First-principles data

r2SCAN+rVV10 run on tetragonal MgNi2Al in P4/mmm, in the MgPt2Al lattice finished: electronic density of states near the Fermi level (within about 0.2 eV) = 0.538 states/eV per atom, average Fermi velocity = 4.448 10⁵ m/s, unscreened plasma energy averaged over polarisation directions = 5.344 eV, ħω_p,ab = 5.094 eV, ħω_p,c = 5.812 eV, mean ρ0 × λ over crystal directions = 10.23 10⁻¹⁶ Ω m²
LDA run on tetragonal Cu4S3O in I-42m, at a pressure of 2.5 GPa finished: electronic density of states near the Fermi level (within about 0.2 eV) = 0.408 states/eV per atom